| Crystal | Case | Functional | Remark | Result |
|---|---|---|---|---|
| initially bare cubic TaN(100), after adsorbing 20.8 Cl per nm² | 0.77 nm² cell | r2SCAN+rVV10 | a rebuilt layer, which a real surface needn't reach; r2SCAN+rVV10's magnetism here may be an artefact; the slab may be too thin; the starting surface has a lower form | Bader charge before modification (mean), lifted surface Ta bonded to 1 added Cl 1.65 e; mean q_Bader(Ta) after modification, lifted surface Ta bonded to 1 added Cl atoms 2.21 e; average length of the intact Ta–N back bonds before surface modification (lifted surface Ta bonded to 1 added Cl) 2.233 Å; Ta–N bond length following modification, averaged over the intact back bonds of raised surface Ta bonded to 1 added Cl 2.209 Å |
| MoS₂ nanosheet one layer thick, carrying 2.9 H adatoms per square nanometre | A = 1.40 nm² per surface cell | r2SCAN+rVV10 | - | average Bader charge, before surface modification, on surface Mo atoms that receive 1 added H 1.33 e; final-state mean Bader charge of surface molybdenum bonded to 1 added H 1.37 e; average initial length of the Mo–S back bonds left unbroken by the modification, for surface Mo atoms that bond to 1 added H 2.403 Å; post-modification average Mo–S back-bond distance (unbroken bonds) at surface Mo sites with 1 added H 2.427 Å |
| pristine m-ZrO₂(1̄11) after substitution of S for 3.0 O/nm² | A = 1.33 nm² per surface cell | r2SCAN+rVV10 | - | average Bader charge, before surface modification, on surface Zr atoms that receive 1 added S 2.65 e; final-state mean Bader charge of surface zirconium bonded to 1 added S 2.58 e; average initial length of the Zr–O back bonds left unbroken by the modification, for surface Zr atoms that bond to 1 added S 2.135 Å; post-modification average Zr–O back-bond distance (unbroken bonds) at surface Zr sites with 1 added S 2.118 Å |
| hydroxylated rutile SnO2(110), with 4.7 terminal OH and 4.7 bridging OH per nm², after adsorbing 3.1 HF per nm² | 1.29 nm² cell | r2SCAN+rVV10 | sensitive to the slab's thickness | average Bader charge, before surface modification, on surface O atoms that receive 1 added H -1.24 e; final-state mean Bader charge of surface oxygen bonded to 1 added H -1.24 e |
| surface formed by adsorbing HBr on bare MgO(100) at an areal density of 5.7 nm⁻² | A = 1.41 nm² per surface cell | r2SCAN+rVV10 | a rebuilt layer, which a real surface needn't reach | average Bader charge, before surface modification, on surface O atoms that receive 1 added H -1.74 e; final-state mean Bader charge of surface oxygen bonded to 1 added H -1.54 e; average initial length of the O–Mg back bonds left unbroken by the modification, for surface O atoms that bond to 1 added H 2.104 Å; post-modification average O–Mg back-bond distance (unbroken bonds) at surface O sites with 1 added H 2.123 Å |
| α-quartz SiO₂(0001) slab with 1.4 HBr adsorbed per nm² of its initially bare, Si–O–Si-bridged face | A = 1.44 nm² per surface cell | r2SCAN+rVV10 | a rebuilt layer, which a real surface needn't reach | average Bader charge, before surface modification, on surface Si atoms that receive 1 added Br 3.35 e; final-state mean Bader charge of surface silicon bonded to 1 added Br 3.25 e; average initial length of the Si–O back bonds left unbroken by the modification, for surface Si atoms that bond to 1 added Br 1.607 Å; post-modification average Si–O back-bond distance (unbroken bonds) at surface Si sites with 1 added Br 1.611 Å |
| wurtzite ZnO(0001) hydroxylated with 5.6 bridging OH per nm², after substitution of 1.8 OH per nm² by F | A = 1.08 nm² per surface cell | r2SCAN+rVV10 | the polar slab has an unscreened field | average Bader charge, before surface modification, on surface Zn atoms that receive 1 added F 1.32 e; final-state mean Bader charge of surface zinc bonded to 1 added F 1.33 e; average initial length of the Zn–O back bonds left unbroken by the modification, for surface Zn atoms that bond to 1 added F 2.037 Å; post-modification average Zn–O back-bond distance (unbroken bonds) at surface Zn sites with 1 added F 2.024 Å |
| hydroxylated bixbyite In₂O₃(111) (3.4 bridging OH/nm²) after adsorption of 1.1 HF/nm² | A = 1.78 nm² per surface cell | r2SCAN+rVV10 | a rebuilt layer, which a real surface needn't reach | average Bader charge, before surface modification, on surface O atoms that receive 1 added H -1.25 e; final-state mean Bader charge of surface oxygen bonded to 1 added H -1.26 e; average initial length of the O–In back bonds left unbroken by the modification, for surface O atoms that bond to 1 added H 2.168 Å; post-modification average O–In back-bond distance (unbroken bonds) at surface O sites with 1 added H 2.254 Å |
| initially clean Ge(100)-p(2×2) with buckled dimers after adsorption of 3.1 F atoms per nm² | A = 1.28 nm² per surface cell | r2SCAN+rVV10 | - | average Bader charge, before surface modification, on surface Ge atoms that receive 1 added F 0.07 e; final-state mean Bader charge of surface germanium bonded to 1 added F 0.68 e; avg. Ge-Ge back bond length, surface before modification, intact bonds, surface Ge with 1 added F 2.500 Å; post-modification average Ge–Ge back-bond distance (unbroken bonds) at surface Ge sites with 1 added F 2.479 Å |
| (0001) face of 4H-SiC, each outermost silicon atom capped by one OH, after exchanging 12.2 OH per square nanometer for fluorine | A = 0.98 nm² per surface cell | r2SCAN+rVV10 | a rebuilt layer, which a real surface needn't reach; on the hexagonally stacked one of this polytype's two terraces; the starting surface has a lower form | average Bader charge, before surface modification, on surface Si atoms that receive 1 added F 3.03 e; final-state mean Bader charge of surface silicon bonded to 1 added F 3.04 e; average initial length of the Si–C back bonds left unbroken by the modification, for surface Si atoms that bond to 1 added F 1.874 Å; post-modification average Si–C back-bond distance (unbroken bonds) at surface Si sites with 1 added F 1.875 Å |
| initially bare Al(111), after adsorbing 14.5 O per nm² | 0.83 nm² cell | r2SCAN+rVV10 | - | average Bader charge, before surface modification, on surface Al atoms that receive 3 added O 0.01 e; final-state mean Bader charge of surface aluminum bonded to 3 added O 2.10 e; avg. Al-Al back bond length, surface before modification, intact bonds, surface Al with 3 added O 2.833 Å; post-modification average Al–Al back-bond distance (unbroken bonds) at surface Al sites with 3 added O 2.846 Å |
| H-covered RuAl(110) at a coverage of 8.0 H atoms/nm², starting from the clean surface | A = 1.00 nm² per surface cell | r2SCAN+rVV10 | r2SCAN+rVV10's magnetism here may be an artefact | average Bader charge, before surface modification, on surface Ru atoms that receive 2 added H -1.83 e; final-state mean Bader charge of surface ruthenium bonded to 2 added H -1.51 e; average initial length of the Ru–Al back bonds left unbroken by the modification, for surface Ru atoms that bond to 2 added H 2.577 Å; post-modification average Ru–Al back-bond distance (unbroken bonds) at surface Ru sites with 2 added H 2.599 Å |
| AlN(101̄0) from a bare start, with 6.5 N per nm² substituted, each by 3 F | A = 0.93 nm² per surface cell | r2SCAN+rVV10 | a rebuilt layer, which a real surface needn't reach | average Bader charge, before surface modification, on surface Al atoms that receive 1 added F 2.49 e; final-state mean Bader charge of surface aluminum bonded to 1 added F 2.52 e; average initial length of the Al–N back bonds left unbroken by the modification, for surface Al atoms that bond to 1 added F 1.868 Å; post-modification average Al–N back-bond distance (unbroken bonds) at surface Al sites with 1 added F 1.854 Å |
| initially bare HfO₂(1̄11) (monoclinic phase) + 3.1 HBr/nm² adsorbed | A = 1.31 nm² per surface cell | r2SCAN+rVV10 | a rebuilt layer, which a real surface needn't reach | average Bader charge, before surface modification, on surface Hf atoms that receive 1 added Br 2.69 e; final-state mean Bader charge of surface hafnium bonded to 1 added Br 2.67 e; average initial length of the Hf–O back bonds left unbroken by the modification, for surface Hf atoms that bond to 1 added Br 2.133 Å; post-modification average Hf–O back-bond distance (unbroken bonds) at surface Hf sites with 1 added Br 2.135 Å |
| initially bare Au(100), after adsorbing 8.9 Br per nm² | 1.34 nm² cell | r2SCAN+rVV10 | a rebuilt layer, which a real surface needn't reach | Bader charge before modification (mean), lifted surface Au bonded to 2 added Br -0.05 e; mean q_Bader(Au) after modification, lifted surface Au bonded to 2 added Br atoms 0.30 e; mean Au–Au back-bond length before modification (intact bonds, lifted surface Au bonded to 2 added Br) 2.901 Å; mean length after the modification step of the back bonds to gold that remain intact, at a lifted surface gold atom bonded to 2 of the added bromine atoms 2.703 Å |
| initially bare amorphous InGaZnO4, after replacing 6.0 O per nm² by S | 1.16 nm² cell | r2SCAN+rVV10 | a rebuilt layer, which a real surface needn't reach; one patch of a glass that a learned potential made | average Bader charge, before surface modification, on surface Zn atoms that receive 1 added S 1.30 e; final-state mean Bader charge of surface zinc bonded to 1 added S 1.18 e; average initial length of the Zn–O back bonds left unbroken by the modification, for surface Zn atoms that bond to 1 added S 1.995 Å; post-modification average Zn–O back-bond distance (unbroken bonds) at surface Zn sites with 1 added S 1.935 Å |